At the r2SCAN+rVV10 level, the reaction O-H* + Ti(OiPr)4 → O-Ti(OiPr)3* + iPrOH (first ligand exchange) on hydroxylated wurtzite ZnO (10-10) with terminal OH, bridging OH and H2O densities of 3.0, 3.0 and 3.0 nm⁻² respectively (1.34 nm² supercell) (remark: crowded by its periodic images) shows a Bader partial charge of the reacting hydrogen atom at the transition state of 0.64 e and a Bader partial charge of the reacting titanium atom at the transition state of 2.31 e.